Simulation summary

We ran PBEsol on InScO3 [R-3c] and found that its hole mass (harmonic mean over directions) is 0.768 m_e, its shear modulus (Hill average) is 56.50 GPa, its Young's modulus (Hill average) is 151.2 GPa, its elastic constant C11 is 273.9 GPa and its elastic constant C12 is 185.9 GPa.
When Ba2SrHf3O9 [P4/mmm] is calculated with PBEsol (remark: doubtful), the hole mass (harmonic mean over directions) is 1.262 m_e.
We ran LDA on BaSnZr2O6 [Pmm2] (remark: doubtful) and found that its hole mass (harmonic mean over directions) is 2.969 m_e.
We ran PBE on Ta2O5 (tantalum pentoxide) [Pmmn] ((100)-plane biaxial strain: -0.75%) and found that its hole mass (harmonic mean over directions) is 2.198 m_e, its energy relative to the unstrained cell is 1.934 meV/atom and its mean in-plane stress, positive in tension is -2.564 GPa.
We ran r2SCAN on MgZnO2 [R3m] ((0001)-plane biaxial strain: +2.4%) (remark: doubtful) and found that its hole mass (harmonic mean over directions) is 0.777 m_e.
We ran LAK on Hf2Zr3O10 [R-3m] (uniaxial strain ∥ [0001]: -1%) and found that its hole mass (harmonic mean over directions) is 0.725 m_e.
When In4AlP5 [R3m] (-1% uniaxial strain along [0001]) is calculated with vdW-DF-cx, the hole mass (harmonic mean over directions) is 0.197 m_e.
We ran r2SCAN on alpha-zinc orthovanadate and found that its hole mass (harmonic mean over directions) is 1.530 m_e.
We ran LAK on CaMgNH [C2] and found that its hole mass (harmonic mean over directions) is 1.232 m_e.
We ran PBE on Mg2SnGeO6 [R3] ((11-20)-plane biaxial strain: -1%) (remark: doubtful) and found that its hole mass (harmonic mean over directions) is 2.061 m_e.
When a nanosheet of InS (indium monosulfide) (uniaxial strain ε_yy = +3.2%, y in-plane and ⊥ shortest lattice vector) is calculated with LDA (remark: doubtful), the hole mass (harmonic mean over directions) is 3.437 m_e.
When PbSnSSe [Pm] ((001)-plane biaxial strain: -1%) is calculated with LDA, the hole mass (harmonic mean over directions) is 0.322 m_e.